ordered AlP$_{0.5}$Sb$_{0.5}$ (Pmc2$_{1}$) | HSE | theoretical E$_{g}$ 1.5 eV
Pb$_{2}$CdSTe$_{2}$ (11$\bar{2}$0) surface (P$\bar{3}$m1), film 8.7 angstroms in thickness | r²SCAN | theoretical E$_{g}$ 1.2 eV